Calculated properties

DD-RSH-CAM run on cubic In₂O₃, Cl_{O} finished: dNN(Cl–In) at q = +1 = 2.40 angstrom, Δr(Cl) from the lattice site, q = +1 = 0.31 angstrom